DFT results

Within PBEsol, ZnO (space group F-43m) (+2.4% uniaxial strain along [110]) is found to have a direction-averaged hole mass mh (harmonic mean) of 0.317 m_e, a Voigt–Reuss–Hill shear modulus of 39.23 GPa, a Young's modulus E in the Hill approximation of 107.8 GPa, a strain energy of 2.031 meV/atom and a uniaxial stress (tension positive) of 2.579 GPa. When unstrained ZnO (P63mc) is measured, the hole mass is 0.59 m_e (overall value), the shear modulus is 44.3 GPa and the Young's modulus is 123 GPa (298 K, isotropic average from single-crystal elastic constants). Within GLLB-SC, InP (+1.5% biaxial strain in the (001) plane) is found to have a direction-averaged hole mass mh (harmonic mean) of 0.165 m_e. When unstrained InP (F-43m) is measured, the hole mass is 0.6 m_e (298 K, density-of-states). Within PBEsol, KBiS2 (space group R-3m) (on the lattice of TlBiS2) (remark: doubtful) is found to have a direction-averaged hole mass mh (harmonic mean) of 1.665 m_e. GaAs (+2.25% shear strain between [110] and [001]) was studied in PBE (remark: doubtful: the gap is so narrow that the bands may be inverted), where its direction-averaged hole mass mh (harmonic mean) equals 0.059 m_e. Experimentally, unstrained GaAs (F-43m) has a hole mass of 0.45 m_e (valence band mass). Within PBE, ScAlN2 (space group P3m1) (-4.5% biaxial strain in the (0001) plane) is found to have a direction-averaged hole mass mh (harmonic mean) of 1.526 m_e, a strain energy of 43.50 meV/atom and a direction-averaged in-plane stress σip (positive for tension) of -13.22 GPa. Within PBEsol, AlIn2P2As (space group I-4m2) is found to have a direction-averaged hole mass mh (harmonic mean) of 0.158 m_e, a Voigt–Reuss–Hill shear modulus of 33.46 GPa, a Young's modulus E in the Hill approximation of 86.41 GPa, a C11 of 122.5 GPa and a C12 of 32.38 GPa. KLiTe (space group P4/nmm) (at 4 GPa) was studied in LDA (remark: doubtful), where its direction-averaged hole mass mh (harmonic mean) equals 0.672 m_e. 3C-SiC (space group F-43m) (at 9 GPa) was studied in LDA, where its direction-averaged hole mass mh (harmonic mean) equals 0.500 m_e. In the lab, SiC (3C, F-43m) at ambient pressure shows a hole mass of 0.45 m_e. ordered Sc0.5In0.5N (space group R3m) was studied in LDA (VWN), where its direction-averaged hole mass mh (harmonic mean) equals 0.929 m_e. Within PBEsol, GaAl3As4 (space group P-4m2) is found to have a direction-averaged hole mass mh (harmonic mean) of 0.195 m_e, a Voigt–Reuss–Hill shear modulus of 40.27 GPa, a Young's modulus E in the Hill approximation of 101.8 GPa, a C11 of 133.3 GPa and a C12 of 28.44 GPa. Within PBEsol, Ruddlesden-Popper Cs2CdCl4 is found to have a direction-averaged hole mass mh (harmonic mean) of 0.755 m_e. B1 CaSe (at 1 GPa) was studied in PBEsol, where its direction-averaged hole mass mh (harmonic mean) equals 0.370 m_e, its Voigt–Reuss–Hill shear modulus equals 36.29 GPa, its Young's modulus E in the Hill approximation equals 89.62 GPa, its C11 equals 129.2 GPa and its C12 equals 19.92 GPa.